Y9In3O2 (space group P-3m1), neutral missing Y atom (14-fold site), relative to the pure elements, supercell of 28 atoms by SevenNet-0 (machine-learned potential) => defect formation energy 0.3 eV
Cd5Zn3Se6Te2 (space group R3m), Zn-site In (site 1 of 3), on 1 of 9 sublattice sites by PBEsol+D3(BJ) (remark: doubtful) => total magnetic moment per cell 0.111 μB, largest local magnetic moment (spin contribution) 0.023 μB